Simulation summary

| Formula | Symmetry | Case | Method | Remark | Result |
|---|---|---|---|---|---|
| hexagonal Al3Ca2Pt | No. 194 | - | LDA | - | mean density of states in a window of roughly ±0.4 eV centred on EF 0.378 states/eV per atom |
| hexagonal Sb2Te | P-3m1 | Rh substituting for Sb (site 1 of 3), 1 in 24 | optB88-vdW | - | mean density of states in a window of roughly ±0.4 eV centred on EF 0.304 states/eV per atom |
| tetragonal CaIn9Sc2 | No. 123 | Ca_i^0 center, supercell of 24 atoms | MGGAC | - | mean density of states in a window of roughly ±0.4 eV centred on EF 0.423 states/eV per atom |
| hexagonal BiInO2 | No. 194 | (10-10) face, 8.7 Å thick film | r2SCAN | doubtful | mean density of states in a window of roughly ±0.2 eV centred on EF 0.158 states/eV per atom |
| SrO2 | Immm | (001) surface, 9.7 Å film | r2SCAN+rVV10 | - | E_vac − E_VBM 3.61 eV |
| tetragonal AlFe2Ga8In | No. 87 | - | PBEsol | doubtful: the cell and its end members may not have kept one structure | alloy formation enthalpy from the I4/mcm parent compounds FeGa4Al and FeGa4In 5.553 meV/atom |
| rhombohedral BiMgO3 | No. 148 | (11-20) face, 8.4 Å thick film | HSE06 | - | electron affinity χ 4.51 eV |
| cubic AgPdSc2 | No. 225 | Vac_Pd^0 center, supercell of 32 atoms | r2SCAN+SOC | - | mean density of states in a window of roughly ±0.4 eV centred on EF 0.763 states/eV per atom |